Calculated properties

We ran DFT-PBE on a neutral missing Se atom (next to 3 W) in TaWSe4 (#187) (24-atom cell, μi = μi(pure element)) (remark: doubtful: it includes the strain energy of another functional's geometry) and found that its energy of formation is 3.20 eV.